orthorhombic CuAu6Al (Cmmm) was studied in r²SCAN, where its absorptive part ε2 of the interband dielectric function averaged from 800 to 2500 nm equals 40.
orthorhombic LaRh3SnB (Cmcm) was studied in r²SCAN, where its absorptive part ε2 of the interband dielectric function averaged from 800 to 2500 nm equals 29.
orthorhombic Cu2Au6Al (Fmmm) was studied in r²SCAN, where its absorptive part ε2 of the interband dielectric function averaged from 800 to 2500 nm equals 29.
tetragonal MgZrZn2 (P4/mmm) was studied in r²SCAN, where its absorptive part ε2 of the interband dielectric function averaged from 800 to 2500 nm equals 37.
Within r²SCAN, tetragonal LaCo2Sb2 (P4/nmm) is found to have an absorptive part ε2 of the interband dielectric function averaged from 800 to 2500 nm of 23.
Within r²SCAN, Ba2MgIr4Si4 (Cmcm) is found to have an absorptive part ε2 of the interband dielectric function averaged from 800 to 2500 nm of 20.
tetragonal Ca5Pt2Ag (I4/mcm) was studied in r²SCAN, where its absorptive part ε2 of the interband dielectric function averaged from 800 to 2500 nm equals 31.
tetragonal Nb5Ir4Ga (P4/mmm) was studied in r²SCAN, where its absorptive part ε2 of the interband dielectric function averaged from 800 to 2500 nm equals 28.
Within r²SCAN, TaW3Mo8 (Immm) is found to have an absorptive part ε2 of the interband dielectric function averaged from 800 to 2500 nm of 25.
Within r²SCAN, orthorhombic Nb2Rh5Si (Pbam) is found to have an absorptive part ε2 of the interband dielectric function averaged from 800 to 2500 nm of 34.
monoclinic La2Mo2Ge2C (C2/m) was studied in r²SCAN, where its absorptive part ε2 of the interband dielectric function averaged from 800 to 2500 nm equals 25.
Within r²SCAN, ScTi2N2 (Immm) is found to have an absorptive part ε2 of the interband dielectric function averaged from 800 to 2500 nm of 20.